Calculated properties

Calculations on TaNi2 [Fd-3m] (no spin) with r2SCAN meta-GGA yield a calculated density of 13.09 g/cm^3, an energy of cohesion of 5.97 eV atom⁻¹ and a Fermi-level density of states of 1.516 per eV per atom. Calculations on NaTi2(AsO4)3 [R-3c] with r2SCAN meta-GGA yield a calculated density of 3.52 g/cm^3, a formation energy ΔE$_{cp}$ relative to the most competing phases of -11 meV atom⁻¹ and an energy of cohesion of 5.02 eV atom⁻¹. With r2SCAN meta-GGA, we obtain for the (013) surface plane of orthorhombic Cu$_{32}$Ba$_{16}$O$_{31}$S [Imm2] an E$_{surf}$ of 0.7 J m⁻². Calculations on tetragonal Mo$_2$Si [I4/mcm] with revTPSS yield a ΔH$_f$ of -0.4 eV atom⁻¹. Calculations on Ni3In [P63/mmc] with DFT (PBEsol) (remark: the magnetic order is undecided) yield a maximum local magnetic moment of 0.19 Bohr magnetons, a J$_s$ of 0.12 T, an absolute spin polarisation at the Fermi level of 64 % and an energy change from FM to the most stable non-FM ordering of 1 meV per magnetic atom. Calculations on Ag2PdP2O7 [C2/c] with r2SCAN+rVV10 yield a magnetic moment per atom of 0.0 μB per atom. With r2SCAN meta-GGA, we obtain for the (011) surface of Ni5Si2 [Cccm] (no spin) a WF of 4.8 eV. Calculations on orthorhombic MgB$_2$C$_2$ [Pnnm] with r2SCAN+rVV10 yield a ΔH$_f$ of -0.2 eV atom⁻¹.